First-principles data

W2S3Se (Pmm2) by PET-OMAD-S+D3(BJ) (machine-learned potential) => lowest optical phonon at the zone centre (negative if imaginary) 31.02 cm⁻¹
scandium(III) nitride (P63mc), in the unit cell of InN by PBEsol => lowest optical phonon at the zone centre (negative if imaginary) 170.4 cm⁻¹
CuPt-ordered InGaSb2 (R3m) by PET-OMAD-S (machine-learned potential) => lowest optical phonon at the zone centre (negative if imaginary) 37.82 cm⁻¹
trigonal tellurium, biaxially strained by -2.4% in the (0001) plane, cell otherwise fixed by PBE+D3(BJ) => lowest optical phonon at the zone centre (negative if imaginary) 82.67 cm⁻¹
Pb2TiSnO6 (Pmm2) by MACE-MPA-0 (machine-learned potential) => lowest optical phonon at the zone centre (negative if imaginary) -40.97 cm⁻¹
GeS, sheet, +1.5% biaxial strain in its plane by MACE-MPA-0 (machine-learned potential) => lowest optical phonon at the zone centre (negative if imaginary) 81.58 cm⁻¹
RuMn3Se8 (R-3) by PET-OMat-S (machine-learned potential) => lowest optical phonon at the zone centre (negative if imaginary) 130.7 cm⁻¹
RuCuAl4 (I422) by PET-OMat-S (machine-learned potential) => lowest optical phonon at the zone centre (negative if imaginary) 101.5 cm⁻¹
InGaTe3 (P63/mmc) by SevenNet-0 (machine-learned potential) => lowest optical phonon at the zone centre (negative if imaginary) -62.30 cm⁻¹
zinc silicon nitride (P3m1) by PBEsol => lowest optical phonon at the zone centre (negative if imaginary) 162.1 cm⁻¹
InGaP2 (P3m1), (0001) in-plane biaxial strain of +2.4% by r2SCAN => lowest optical phonon at the zone centre (negative if imaginary) 67.36 cm⁻¹
YAlN2 (P-3m1) by PET-OMat-S (machine-learned potential) => lowest optical phonon at the zone centre (negative if imaginary) 76.92 cm⁻¹
monoclinic indium(II) selenide by LDA (remark: doubtful: it relaxed to a cell whose proportions differ from the given one's by over 8%) => lowest optical phonon at the zone centre (negative if imaginary) 47.68 cm⁻¹
Co3Fe2Ni5 (P4/mmm) by MEAM (force field) => lowest optical phonon at the zone centre (negative if imaginary) 87.69 cm⁻¹
Al2AsSb (R3m), (11-20) in-plane biaxial strain of +2% by PET-OMAD-S (machine-learned potential) => lowest optical phonon at the zone centre (negative if imaginary) 63.88 cm⁻¹
zinc-blende gallium mononitride (F-43m), (001) in-plane biaxial strain of -2.4% by PBE+D3(BJ)-ATM => lowest optical phonon at the zone centre (negative if imaginary) 542.2 cm⁻¹, mean electronic relative permittivity 5.905 [measured: unstrained GaN (zinc blende, F-43m): electronic permittivity = 5.35 (single crystal, 300 K)]
SrPtSb (P-6m2) by PBE => lowest optical phonon at the zone centre (negative if imaginary) 66.53 cm⁻¹
Ca2AuInO4 (P4/mmm) by MACE-MPA-0 (machine-learned potential) => lowest optical phonon at the zone centre (negative if imaginary) -132.2 cm⁻¹
ZnGeN2 (R-3m) by vdW-DF2 => lowest optical phonon at the zone centre (negative if imaginary) 48.20 cm⁻¹
AuAg2 (P-3m1) by EAM (force field) => lowest optical phonon at the zone centre (negative if imaginary) 53.66 cm⁻¹
Ge2CO2 (I-4m2) by LDA => lowest optical phonon at the zone centre (negative if imaginary) 178.4 cm⁻¹
In2GaAl3N6 (P31m) by MACE-MPA-0+D3(BJ) (machine-learned potential) => lowest optical phonon at the zone centre (negative if imaginary) 134.3 cm⁻¹
PbCdSSe (R3m) by vdW-DF-C09 => lowest optical phonon at the zone centre (negative if imaginary) 71.62 cm⁻¹
Zr2HfO6 (P-3m1), at 7.5 GPa by MACE-MPA-0 (machine-learned potential) => lowest optical phonon at the zone centre (negative if imaginary) 93.57 cm⁻¹
tetragonal tungsten silicide, biaxially strained by -2.4% in the (001) plane, cell otherwise fixed by MACE-MPA-0 (machine-learned potential) => lowest optical phonon at the zone centre (negative if imaginary) 275.1 cm⁻¹
carborundum (P63/mmc), uniaxial [11-20] strain of +2%, laterally clamped by non-SCC DFTB (tight binding) => lowest optical phonon at the zone centre (negative if imaginary) 442.5 cm⁻¹
TiW (Cmmm) by EAM (force field) => lowest optical phonon at the zone centre (negative if imaginary) 99.43 cm⁻¹
Hf3VO8 (Immm) by PET-OMat-S (machine-learned potential) => lowest optical phonon at the zone centre (negative if imaginary) 51.04 cm⁻¹
Cu2InGaO4 (P-3m1), sheared by +1.12% between the [1-100] and [0001] axes by PBEsol => lowest optical phonon at the zone centre (negative if imaginary) 41.05 cm⁻¹
V2NbMo2C5 (I4/mmm) by PET-MAD-S 1.6 (machine-learned potential) => lowest optical phonon at the zone centre (negative if imaginary) -127.9 cm⁻¹
LaAlPAs (Pmm2) by PET-MAD-S 1.6 (machine-learned potential) => lowest optical phonon at the zone centre (negative if imaginary) -44.53 cm⁻¹
GeSi3O8 (C2/m), (100) in-plane biaxial strain of +1% by PBEsol => lowest optical phonon at the zone centre (negative if imaginary) 209.0 cm⁻¹, mean electronic relative permittivity 3.705, long-wavelength refractive index (mean over directions) 1.925